DFT results

compound  case  functional  mean Sc–O(alcohol) bond length [angstrom]  average distance from scandium to the coordinated carboxyl oxygen [angstrom]  average Sc–O distance to the coordinated water molecules [angstrom]  number of solute–outer water hydrogen bonds with the solute as donor  total number of HBs accepted from the outer solvating waters
[Sc(C<sub>4</sub>H<sub>3</sub>O<sub>6</sub>)(H<sub>2</sub>O)<sub>4</sub>]⁰(aq)  capped trigonal prismatic, singlet, ligand bound by 1 alcohol O and 2 carboxyl O, protonated at alcohol O; ligand, in any protonation state: L-tartrate  B3LYP-D4/C-PCM with 12 explicit outer waters  2.043  2.173  2.248  8  7